First-principles data

## SrMg2Cl6 in No. 162
r²SCAN results
volume: 25.3 Å³/atom

## perovskite Ti3AlC
r²SCAN results
volume: 14.5 Å³/atom

## Hf2Hg2B3 in No. 164
r²SCAN results
volume: 14.1 Å³/atom

## Cu2ThTi2O7 in No. 63
HSE06 results
volume: 12.2 Å³/atom